- Si (silicon), In–vacancy pair, total magnetic moment 0 μB for q = +1 and 1 μB for q = 0: DD-r2SCAN + one-dimensional multiphonon theory with HSE06 coupling (remark: it has rearranged away from the named sites; from an extrapolated curve; other routes probably dominate; such values missed their lab check badly, and real capture can be far faster) direct multiphonon capture cross-section at 300 K (hole capture at charge 0) 3.2e-20 cm²
- CH3C(CH2)NH2* → CH3C(CH)NH2* + H* on Al/Ni-terminated NiAl(110): RPBE//rev-vdW-DF2 (remark: not checked against measurements) reaction energy (each species adsorbed separately) 0.53 eV